Simulation summary

With r2SCAN+D4, we obtain for the (011) surface of LiC32O4N2H33 [P1] (remark: may be polar) a surface formation energy of 0.25 J m⁻².
With r²SCAN, we obtain for the ordered Hf2.5Zr1.5AsN4Te (0001) surface [P3m1] a surface formation energy of 0.45 J m⁻².
Calculations on the Sr6MgTh6F30 (3-1-21) surface [R-3] with r2SCAN+rVV10 yield a surface formation energy of 0.71 J m⁻².
Calculations on the LiBaP (11-22) surface [P-6m2] with r²SCAN yield a surface formation energy of 0.66 J m⁻².
With r²SCAN, we obtain for the BaRhPdInSn (103) surface [P4/nmm] a surface formation energy of 0.84 J m⁻².
Calculations on the Ti5Ga2 (105) surface [Imma] with PBEsol yield a surface formation energy of 2.07 J m⁻².
Calculations on the Sc(SH)S (01-15) surface [R3m] with r²SCAN yield a surface formation energy of 0.41 J m⁻².
Calculations on the Y8AgIn7O24 (110) surface [P-1] with r²SCAN yield a surface formation energy of 1.22 J m⁻².
With r²SCAN, we obtain for the Al3F11 (130) surface [C2/c] (remark: may be polar) a surface formation energy of 1.01 J m⁻².
Calculations on the manganese molybdate (112) surface [Cmcm] with r2SCAN+U yield a surface formation energy of 0.45 J m⁻².
With r2SCAN+rVV10, we obtain for the Pt2CuAg (0001) surface [R-3m] a surface formation energy of 1.56 J m⁻².
With r²SCAN, we obtain for the CaGeI4 (100) surface [Cmmm] a surface formation energy of 0.13 J m⁻².
With r2SCAN+rVV10, we obtain for the CsTaWN4 (123) surface [I-4] (remark: may be polar) a surface formation energy of 1.56 J m⁻².
With r²SCAN, we obtain for the Ta4GaSiB4 (010) surface [P2/c] a surface formation energy of 1.44 J m⁻².
Calculations on the Cu2NiO4 (010) surface [C2/c] with r2SCAN+U+rVV10 (remark: may be polar) yield a surface formation energy of 2.37 J m⁻².
With r²SCAN, we obtain for the C15 HfCo2 (331) surface a surface formation energy of 2.57 J m⁻².
Calculations on the Ba3Ca4H12Cl2 (21-30) surface [P-6] with r²SCAN yield a surface formation energy of 0.49 J m⁻².
Calculations on the CsPaP2 (0001) surface [R-3m] (alternative termination) with r2SCAN+rVV10 (remark: may be polar) yield a surface formation energy of 1.05 J m⁻².
Calculations on the V4Mo3Tc (110) surface [Pmmm] with r²SCAN yield a surface formation energy of 3.01 J m⁻².
Calculations on the Mg2Ni3Pt (101) surface [Cmcm] with r²SCAN yield a surface formation energy of 1.70 J m⁻².
Calculations on the half-Heusler ZrPdGe (311) surface [F-43m] with r2SCAN+rVV10 (remark: may be polar) yield a surface formation energy of 2.20 J m⁻².
Calculations on the Pd8AuZn2 (51-1) surface [C2/m] with r²SCAN yield a surface formation energy of 1.40 J m⁻².
With r²SCAN, we obtain for the Y3C2 (20-1) surface [C2/m] a surface formation energy of 0.95 J m⁻².
With r²SCAN, we obtain for the (120) surface of Mg3ZnS4 [Pmn21] a surface formation energy of 0.58 J m⁻².